Crystal; Space group; Method; Heat of formation [eV atom⁻¹]
CrMoSb4; #3; GGA-PBE; 0.13